[r2SCAN] Ru4NiSi5 (C2/m), (100) surface, 11.7 Å film: density of states within about 0.2 eV of the Fermi energy = 0.337 states/eV per atom
[HISS] NbNiSi₂ (P4/nmm), (100) face, slab thickness = 3.5 Å: calculated VBM–CBM gap = 0.00 eV
[SOGGA] Co₃Ag₂Al (C2/m), (100) face, slab thickness = 4.1 Å: magnetization M = 0.82 μ_B/atom
[PET-OMAD-S (machine-learned potential)] Mg₃Y₂Au₄ (P3̄m1), (101̄0) face, slab thickness = 12.3 Å (remark: doubtful: the cell's symmetry or starting geometry may have kept it from a lower structure): γ_surf = 1.10 J m-2